C4Cl3CoO4Pb (R3), on the lattice of C4Cl3CoO4Ge by rev-vdW-DF2 (remark: doubtful) -> hole effective mass mh* harmonically averaged over directions 4.300 m0
Ni3CuSn3 (Cm) by r2SCAN+rVV10 -> DOS near EF (about ±0.2 eV) 0.504 states/eV per atom